Tb3CuGeO7 (P6_3, hexagonal) was studied in r²SCAN, where its max. k_t² equals 31.0 %, its maximum longitudinal piezoelectric strain coefficient equals 79.6 pC/N, its maximum longitudinal piezoelectric constant e33 equals 2.71 C/m², its maximum e31,f equals 2.82 C/m², its maximum longitudinal piezoelectric voltage coefficient equals 227.0 mV m/N and its maximum piezoelectric energy-harvesting FOM (e31,f)²/(ε_0ε_r) equals 33.8 GPa.

Rh2Ir7C (P-6m2) was studied in r²SCAN, where its total magnetic moment per atom equals 0.00 μB per atom.